crystal & system & theory & remark & result \\
\hline
unsupported (111) nanosheet comprising 5 cationic layers of orthorhombic Pca21-ZrO2 & polar axis: c, adsorbate: O as peroxide, atoms added per face per cell: 1, cell area: 46 Å² & LDA on r2SCAN+rVV10 geometries & not checked against measurements; includes the effect of the field from its faces' net charge; it may have no barrier to the lower form; only metastable & surface excess energy per unit area relative to the parent crystal and gaseous O2 at 0 K, averaged over both sides 1.510 J/m2; energy with respect to the bulk monoclinic (P21/c) phase and isolated O2 at 0 K 471.2 meV per cation; energy of the peroxide-bearing film minus that of the bare film and the O2 consumed, per added O -0.070 eV \\
freestanding Hf0.5Zr0.5O2 membrane with (101) faces and 2 cation layers, derived from the tetragonal P42/nmc polymorph & 4 O replaced (2 F for each) per 45 Å² surface cell per side, layer-by-layer Hf/Zr ordering, indices of the 3.6 × 3.6 × 5.2 Å bulk cell & LDA on r2SCAN+rVV10 geometries & not checked against measurements; the film left that phase as it relaxed, and what it became depends on the search; the phase may yet survive in DFT & surface excess energy per unit area, averaged over the top and bottom surfaces and referenced to the crystal and free HF and H2O at 0 K -1.285 J/m2; energy with respect to the bulk monoclinic (P21/c) phase and isolated HF and H2O molecules at 0 K -819.4 meV per cation; reaction energy ΔEr of the pristine film with HF, releasing H2O, per O replaced by 2 F (negative if favourable) -1.879 eV; absolute value of the vacuum-level discontinuity across the film 0.00 eV \\
unsupported (001) nanosheet comprising 6 cationic layers of orthorhombic Pca21-HfO2 & polar axis ∥ c, adsorbate-free, P+ and P− faces refer to the as-cut slab & PBEsol on r2SCAN+rVV10 geometries & not checked against measurements; the film left that phase as it relaxed, and what it became depends on the search & slab energy in excess of the bulk crystal divided by the total area of both surfaces 1.498 J/m2; energy with respect to the bulk monoclinic (P21/c) phase 468.2 meV per cation; vacuum level of the positively polarized surface relative to the negatively polarized surface 0.00 eV \\